Computed values

Compound & Space group & Case & Theory & Remark & Result \\
\hline
one V atom on a substrate-free 1H-NbS$_2$ single layer with an isolated S vacancy in the upper atomic plane of S & - & as adsorbed, bottom-side approach & rev-vdW-DF2 & - & q$_{Bader}$(V) 1.09 e; m$_{Hirshfeld}$(V) 0.00 μB; total spin magnetic moment 0 μB; nearest-neighbor V–S distance 2.17 angstrom; nearest-neighbor V–Nb distance 2.83 angstrom \\
one V atom on free-standing monolayer 1H-MoS2 with one S vacancy in the upper face & - & where it lands from below & r2SCAN+rVV10 & - & q$_{Bader}$(V) 1.11 e; m$_{Hirshfeld}$(V) 3.05 μB; total spin magnetic moment 5 μB; nearest-neighbor V–S distance 2.34 angstrom; nearest-neighbor V–Mo distance 2.90 angstrom \\
tetragonal VAl$_3$ & I4/mmm, no. 139 & TiAl3 prototype, Pearson symbol tI8 & r2SCAN & - & Bader charge of V (on the site beside 12 Al) -0.06 e; Bader charge of Al (on the site beside 4 V and 8 Al) 0.14 e \\
an extra V atom in amorphous Ta4N5 & - & relaxed from the largest voids, mean over sites & r2SCAN & a learned potential made the glass & electrons lost by V at the lowest-barrier hop's transition state (Bader analysis) 1.20 e; volume enclosed by the zero-flux surfaces around V at the lowest-barrier hop's saddle point 11.0 Å^3; magnetic moment of V at the saddle point of the lowest-barrier hop 1.30 μB; d$_{NN}$(V) at the saddle point of the lowest-barrier hop 1.95 angstrom \\
hexagonal SiC & P6$_3$mc, no. 186 & one V atom replacing one Si atom at the (3,1)-type single Shockley SF on (0001), 4H, Zhdanov sequence towards the Si face, q = +1 & r2SCAN (VASP) & - & net atomic charge of V from Bader analysis, site nearest the fault plane 1.7 e; d$_{min}$(V–C) at the site closest to the fault plane 1.920 angstrom; off-center displacement of V at the site closest to the fault plane 0.00 angstrom; vanadium Bader net charge away from the fault (bulk-like site) 1.7 e; distance from V to its nearest C neighbor in the bulk-like region far from the fault 1.922 angstrom; off-center displacement of V far from the fault 0.04 angstrom \\